Calculated properties

| Compound | System | Theory | Remark | Quadrupole coupling C_Q of ⁶⁷Zn [MHz] |
|---|---|---|---|---|
| glassy InGaZnO4 | Zn atom (bonded to 4 O; 3.96 Å from the defect) at an O vacancy (charge +2; the missing O was bonded to 1 In and 2 Zn; nearest metals In at 2.2 Å, Zn at 2.4 Å, Zn at 2.5 Å, Ga at 2.7 Å and Ga at 2.8 Å) | LAK on r²SCAN geometries | such values missed their lab check; a learned potential made the glass | 20.7 |